First-principles data

r2SCAN run on BaZnGa₂ (R3̄m, #166) finished: interband contribution to ε2 at 0.5 eV = 37, interband contribution to ε2 at 0.75 eV = 27, interband contribution to ε2 at 1 eV = 23, interband contribution to ε2 at 1.25 eV = 25, interband contribution to ε2 at 1.5 eV = 21, interband contribution to ε2 at 2 eV = 13
r2SCAN run on Sr₂IrZn₂ (C2/m, #12) finished: interband contribution to ε2 at 3 eV = 8.5, interband contribution to ε2 at 5 eV = 3.8
r2SCAN run on Li₃Ga₂ (R3̄m, #166) finished: interband contribution to ε2 at 3 eV = 20, interband contribution to ε2 at 5 eV = 4.6
r2SCAN run on TaCrIr2 (P4/mmm) finished: interband contribution to ε2 at 3 eV = 28, interband contribution to ε2 at 5 eV = 13
r2SCAN run on YAu₅Al₂ (Immm, #71) finished: interband contribution to ε2 at 3 eV = 8.8, interband contribution to ε2 at 5 eV = 5.3
r2SCAN run on Y₂Pt₄AuSi₃ (P4̄m2, #115) finished: interband contribution to ε2 at 3 eV = 10, interband contribution to ε2 at 5 eV = 8.3
r2SCAN run on Pd₉Ag₂Sb (P4/mmm, #123) finished: interband contribution to ε2 at 3 eV = 10, interband contribution to ε2 at 5 eV = 5.5
r2SCAN run on Sc₅Cu₄Ga (P4/mmm, #123) finished: interband contribution to ε2 at 0.5 eV = 73, interband contribution to ε2 at 0.75 eV = 23, interband contribution to ε2 at 1 eV = 15, interband contribution to ε2 at 1.25 eV = 12, interband contribution to ε2 at 1.5 eV = 12, interband contribution to ε2 at 2 eV = 11
r2SCAN run on ScAuAl₂ (Cmcm, #63) finished: interband contribution to ε2 at 3 eV = 13, interband contribution to ε2 at 5 eV = 8.5
r2SCAN run on Pt2Zn3 (Fdd2) finished: interband contribution to ε2 at 0.5 eV = 60, interband contribution to ε2 at 0.75 eV = 39, interband contribution to ε2 at 1 eV = 34, interband contribution to ε2 at 1.25 eV = 24, interband contribution to ε2 at 1.5 eV = 18, interband contribution to ε2 at 2 eV = 15
r2SCAN run on Sr₃PdIn₃Sn₂ (P6̄2m, #189) finished: interband contribution to ε2 at 0.5 eV = 19, interband contribution to ε2 at 0.75 eV = 21, interband contribution to ε2 at 1 eV = 30, interband contribution to ε2 at 1.25 eV = 35, interband contribution to ε2 at 1.5 eV = 25, interband contribution to ε2 at 2 eV = 20
r2SCAN run on LaPd2Zn (Pnma) finished: interband contribution to ε2 at 0.5 eV = 61, interband contribution to ε2 at 0.75 eV = 34, interband contribution to ε2 at 1 eV = 31, interband contribution to ε2 at 1.25 eV = 24, interband contribution to ε2 at 1.5 eV = 21, interband contribution to ε2 at 2 eV = 17